At the GGA-PBEsol level, diffusion of Ti in the plane of the coincidence interface of Rh(111) with Si-terminated 3C-SiC(111) (4:3 supercell match, relative rotation 30°, with the strain (0.7% and 0.7%) applied to SiC) (remark: the same calculation in r2SCAN missed its lab check; an idealized interface) shows a solute segregation energy from the preferred site in bulk rhodium (negative for binding) of -0.12 eV.
According to RPBE, Sn at the Σ3 (112)[1-10] symmetric tilt grain boundary in fcc Rh (1.41 solute atoms per nm²) (remark: the same calculation in r2SCAN missed its lab check) has a segregation energy at the most stable site, relative to the most stable site in bulk Rh (negative = bound) of -0.31 eV.
At the r²SCAN level, diffusion of S along the Rh(111)–TaN(0001) coincidence boundary, with Ta-terminated WC-type TaN (16:13 supercell match, relative rotation 13.9°, with the strain (1.5% and 1.5%) applied to TaN) (remark: this method missed its lab check; an idealized interface; may depend on the cell's width) shows a solute segregation energy from the preferred site in bulk rhodium (negative for binding) of -0.69 eV.
At the r²SCAN level, P interface diffusion at the Rh(111) ∥ α-Al2O3(0001) CSL interface (Al-terminated) (3:1 supercell match, relative rotation 30°, with the strain (-2.2% and -2.2%) applied to Al2O3) (remark: this method missed its lab check; an idealized interface; the cell's two interfaces act on each other across the thin layer) shows a solute segregation energy from the preferred site in bulk rhodium (negative for binding) of -0.85 eV.